HSE run on Sr5As2OS (110) surface (P4/mmm), terminated by a half layer of Sr over Sr3As2OS, from the bulk band edges finished: ionization energy = 2.52 eV
r2SCAN+U run on selenate jarosite KFe3Se2O14H6 (01-12) surface, terminated by O over 3 O, from the bulk band edges finished: ionization energy = 7.69 eV